Computed values

When the reaction [C4H9S]* + Ru(EtCp)2 → EtCp* + [C4H9S]Ru(EtCp) (Ru(EtCp)2 = bis(ethylcyclopentadienyl)ruthenium) at a full inhibitor layer of butanethiol (bound by BuSH → C4H9S* + H*; 0.7 per nm²) on amorphous SiO2 after drying, with exposed, strained Si and a free OH coverage of 1.4 per nm² (1.45 nm² supercell, gas pressure 10 Pa) is calculated with transition-state theory on ωB97M-V//r2SCAN+rVV10 (remark: not checked against measurements; from a constrained structure, not a true saddle; one patch of a glass that a learned potential made; the slab has a lower form; with estimated vibrations), the log10(net TOF / s⁻¹) at 150 °C, without competing reactions is -33.4, the log10(net TOF / s⁻¹) at 250 °C, without competing reactions is -27.6 and the log10(net TOF / s⁻¹) at 350 °C, without competing reactions is -23.7.
We ran transition-state theory on rev-vdW-DF2//r2SCAN+rVV10 on the reaction Ru(tmm)(CO)3 → Ru(CO)3* + tmm* (Ru(tmm)(CO)3 = tricarbonyl(trimethylenemethane)ruthenium) at a full inhibitor layer of 1,3-diisopropylimidazol-2-ylidene (bound by IiPr → IiPr*; 1.3 per nm²) on clean Cu(111) (1.48 nm² supercell, gas pressure 10 Pa) (remark: not checked against measurements; from a constrained structure, not a true saddle; the top may be a constrained point on the way into the layer; with estimated vibrations) and found that its Arrhenius activation energy referenced to the adsorbed state at 250 °C is 1.53 eV, its log10 of the rate constant from the adsorbed state in s⁻¹ at 250 °C is -2.7, its log k_b (base 10, backward reaction, s⁻¹) at 250 °C is 0.1 and its log10 of the reactive sticking probability at 250 °C is -17.8.
When the reaction Co(CO)3(NO) → Co(CO)2(NO)* + CO* at a full inhibitor layer of (dimethylamino)trimethylsilane (bound by SiMe3(NMe2) → SiC5H14N* + ½ H2; 1.9 per nm²) on clean Ru(0001) (1.57 nm² supercell, gas pressure 10 Pa) is calculated with transition-state theory on rev-vdW-DF2//r2SCAN+rVV10 (remark: not checked against measurements; from a constrained structure, not a true saddle; the inhibitors move aside, over an unknown barrier; the top may be a constrained point on the way into the layer; with estimated vibrations), the log10(net TOF / s⁻¹) at 150 °C, without competing reactions is -5.9, the log10(net TOF / s⁻¹) at 250 °C, without competing reactions is -5.2 and the log10(net TOF / s⁻¹) at 350 °C, without competing reactions is -4.7.
When the reaction LaCp3 → C15H14La* + H* (by C-H scission; LaCp3 = tris(cyclopentadienyl)lanthanum) at a full inhibitor layer of aniline (bound by aniline → C6H6N* + ½ H2; 2.7 per nm²), less one molecule per cell, on bare W(110) (1.48 nm² cell) is calculated with rev-vdW-DF2//r2SCAN+rVV10 (remark: not checked against measurements), the transition-state energy referenced to the reactants at infinite separation is -1.20 eV, the barrier height measured from the adsorbed state is 0.46 eV, the change in transition-state energy due to the inhibitor (inhibited − uninhibited, most favorable site on each) is 1.75 eV and the adsorbed-product state energy with respect to the isolated reactants is -2.15 eV.
When (ethylcyclopentadienyl)(pyrrolyl)ruthenium adsorbed on a full inhibitor layer of acetic acid (bound by AcOH → C2H3O2* + ½ H2; 5.6 per nm²), less one molecule per cell, on TiN (100), bare (A = 1.78 nm² per cell) is calculated with r2SCAN+rVV10 (remark: its electronic state is in doubt), the nearest-neighbour distance from the molecule's N to surface Ti is 2.32 Å, the precursor Ru height above the top non-hydrogen atom of the undisturbed layer is 0.3 Å and the Bader charge of the adsorbate is 0.05 e.
When the reaction OH* + BuSH → SBu* + H2O (BuSH = butanethiol) on hydroxylated monoclinic HfO2(-111), with 2.3 terminal OH and 2.3 bridging OH per nm² (1.31 nm² cell, gas at 10 Pa) is calculated with transition-state theory on HSE06-D3(BJ)//r2SCAN+rVV10 (remark: r2SCAN+rVV10 missed its lab check on sticking probabilities; a lower path may exist; with estimated vibrations), the log10 of the rate constant from the adsorbed state in s⁻¹ at 250 °C is 9.6.
When the reaction Ru(tmm)(CO)3 → Ru(tmm)(CO)2* + CO (Ru(tmm)(CO)3 = tricarbonyl(trimethylenemethane)ruthenium) at a full inhibitor layer of aniline (bound by aniline + OH* → C6H6N* + H2O; 3.3 per nm²), less one molecule per cell, on OH-terminated hexagonal La2O3(0001) at a coverage of 10.0 OH nm⁻² (1.20 nm² supercell, gas pressure 10 Pa) is calculated with transition-state theory on rev-vdW-DF2//r2SCAN+rVV10 (remark: not checked against measurements; the slab has a lower form; the surface has many forms, and lower ones may exist; with estimated vibrations), the log10 of the rate constant from the adsorbed state in s⁻¹ at 250 °C is -6.4.